Simulation summary

Crystal, Space group, Case, Functional, Remark, Result
In₂GaAlN₄, P3m1, -0.5% biaxial strain in the (0001) plane, HSE06@PBE, -, theoretical smallest direct gap 1.496 eV
NbMoCu3Al3, Pm, +1.5% shear strain between [100] and [010], GGA-PBE, -, theoretical band gap 0.00 eV
InSbSeTe₂, -, "sheet, on the lattice of BiSbSeTe2", GGA-PBE, without LO-TO splitting, highest optical phonon frequency at Γ 174 1/cm
Na₃H₆PO₇, R3, -, GGA-PBE, -, mean atomic volume 9.4 Å³/atom